Calculated properties

* NaCuCd2F8 [Cmmm]: r²SCAN shifted to the HSE06 gap long-wavelength refractive index 1.62, electronic dielectric constant 2.64, refractive index at a wavelength of 589 nm 1.68, birefringence Δn at long wavelengths 0.022, birefringence at 589 nm 0.035, constringence 12
* La3(BO3)S3 [P-1]: r2SCAN meta-GGA hole effective mass mh* at 9° to the [101] axis 0.68 mₑ, hole effective mass mh* at 25° from [100] 1.7 mₑ, hole mass mh at 9° off the b-axis 4.0 mₑ
* FeRh3 [Cmmm]: r2SCAN meta-GGA number of electrons in occupied 3d states per Fe atom 6.4, occupied Fe 3d band center relative to the Fermi level -3.68 eV, number of electrons in occupied 4d states per Rh atom 8.2, occupied Rh 4d band center relative to the Fermi level -2.99 eV
* RbAu3Se2 [P-3m1]: r²SCAN+rVV10 mean atoms-in-molecules (AIM) basin volume for Rb 28.4 Å^3, mean atoms-in-molecules (AIM) basin volume for Au 28.0 Å^3, mean atoms-in-molecules (AIM) basin volume for Se 27.2 Å^3